## triclinic TlCaPb2SnV3O12(-111) surface in P-1, #2
DFT (r2SCAN) results
surface energy σ: 0.4 J/m2

## Cu16Cd8RuSi7Te8S24 in Cm, (111) surface
DFT (r2SCAN) results
remark: may be polar
surface energy σ: 0.4 J/m2